First-principles data

P63/mmc BN(0001) on P-6m2 GaSe(0001) was studied in r²SCAN+rVV10 with HSE06 band edges, where its band offset VBM(BN) − VBM(GaSe) equals -1.38 eV and its band offset CBM(BN) − CBM(GaSe) equals 2.36 eV.
Within r²SCAN+rVV10, Ag(110) on top of CsBr(110) (remark: this method failed a lab check: work of separation) is found to have a work of separation of 0.435 J/m2.
YPtSb(110) on top of CdZnTe$_2$(100) [zincblende (110)] was studied in r²SCAN+rVV10, where its work of separation equals 1.35 J/m2, its shortest distance across the interface equals 2.80 angstrom and its interfacial dipole equals -0.0736 eV.
Within r²SCAN+rVV10, ZrRu(110) on top of SrTiO$_3$(110) (remark: this method failed a lab check: work of separation) is found to have a work of separation of 2.31 J/m2.
Within r²SCAN+rVV10, R-3m LiCoO2(10-14) on F-43m CdTe(110) is found to have a work of separation of 0.375 J/m2, a shortest distance across the interface of 2.31 angstrom and an interfacial dipole of -0.189 eV.
Within derived from HSE06 and from an estimate of the branch point (r²SCAN), In$_4$GaN$_5$ [No. 36] is found to have a shifted BPE referenced to the bottom of the conduction band of 0.71 eV.
the InAs–In$_{0.5}$Al$_{0.5}$As$_{0.5}$Sb$_{0.5}$ heterointerface, strained to InAs (001) was studied in HSE06 + spin-orbit coupling, where its band offset CBM(In$_{0.5}$Al$_{0.5}$As$_{0.5}$Sb$_{0.5}$) − CBM(InAs) equals 0.887 eV, its band offset VBM(InAs) − VBM(In$_{0.5}$Al$_{0.5}$As$_{0.5}$Sb$_{0.5}$) equals -0.144 eV, its theoretical band gap of InAs equals 0.300 eV and its theoretical band gap of In$_{0.5}$Al$_{0.5}$As$_{0.5}$Sb$_{0.5}$ equals 1.04 eV.
Within r²SCAN+rVV10, Ni$_3$Se$_2$(10-11) on top of SnO$_2$(110) (remark: this method failed a lab check: work of separation) is found to have a work of separation of 0.837 J/m2.